ωB97M-V//ωB97X-D3(BJ) predicts that the AlFI⁺ + F + 2e⁻ channel in electron ionization of gaseous AlF2I (remark: not checked against measurements) has a thermodynamic energy threshold E_thr at 0 K of 14.25 eV.
r²SCAN-D4//ωB97X-D3(BJ) predicts that the gas-phase ion-pair formation e⁻ + ZnEt(OMe) → Zn(OMe)⁻ + C2H5⁺ + e⁻ (remark: not checked against measurements) has a thermodynamic energy threshold E_thr at 0 K of 9.40 eV.
PBE0-D3(BJ)//ωB97X-D3(BJ) gives the electron-induced heterolytic cleavage ClOF → ClO⁺ + F⁻ in the gas phase (remark: not checked against measurements) a thermodynamic energy threshold E_thr at 0 K of 9.08 eV.
PBE0-D3(BJ)//ωB97X-D3(BJ) gives the gas-phase ion-pair formation e⁻ + ZnMe(SiH3) → ZnMe⁺ + SiH3⁻ + e⁻ (remark: not checked against measurements) a thermodynamic energy threshold E_thr at 0 K of 8.88 eV.
B2GP-PLYP-D3(BJ)//ωB97X-D3(BJ) predicts that the gas-phase ion-pair formation e⁻ + n-C3F7OCF=CF2 → n-C3F7⁺ + CF2CFO⁻ + e⁻ (parent molecule: perfluoro(propyl vinyl ether)) (remark: not checked against measurements) has a thermodynamic energy threshold E_thr at 0 K of 9.17 eV.
B2GP-PLYP-D3(BJ)//ωB97X-D3(BJ) predicts that the gas-phase dissociative ionization e⁻ + SiF(OMe)2 → Si(OMe)2⁺ + F + 2 e⁻ (remark: not checked against measurements) has a thermodynamic energy threshold E_thr at 0 K of 12.96 eV.
B2GP-PLYP-D3(BJ)//ωB97X-D3(BJ) gives the gas-phase dissociative electron attachment e⁻ + SnMe3(NH2) → SnMe2(NH2)⁻ + CH3 (remark: not checked against measurements) a thermodynamic energy threshold E_thr at 0 K of 1.17 eV.
PBE0-D3(BJ)//ωB97X-D3(BJ) predicts that the gas-phase dissociative electron attachment e⁻ + Mo(iPrCp)2H → Mo(iPrCp)H + iPrCp⁻ (remark: not checked against measurements; a ground state's spin is unsure) has a thermodynamic energy threshold E_thr at 0 K of 3.28 eV.
r²SCAN-D4//ωB97X-D3(BJ) gives the dissociative (e,2e) reaction of gas-phase CH3CHF leading to atomic F and rearranged CH3CH⁺ (parent molecule: 1-fluoroethyl radical) (remark: not checked against measurements) a thermodynamic energy threshold E_thr at 0 K of 12.61 eV.
B2GP-PLYP-D3(BJ)//ωB97X-D3(BJ) gives the electron-induced heterolytic cleavage InCl(OH) → In(OH)⁺ + Cl⁻ in the gas phase (remark: not checked against measurements) a thermodynamic energy threshold E_thr at 0 K of 7.55 eV.
B2GP-PLYP-D3(BJ)//ωB97X-D3(BJ) predicts that the gas-phase dissociative electron attachment e⁻ + ScCl2(SH) → ScCl2 + SH⁻ (remark: not checked against measurements) has a thermodynamic energy threshold E_thr at 0 K of 1.92 eV.
B2GP-PLYP-D3(BJ)//ωB97X-D3(BJ) gives the gas-phase dissociative electron attachment e⁻ + FeH(CO)2 → Fe(CO)2 + H⁻ (remark: not checked against measurements; the double hybrid and the other functionals disagree; a ground state's spin is unsure; spin-contaminated) a thermodynamic energy threshold E_thr at 0 K of 1.09 eV.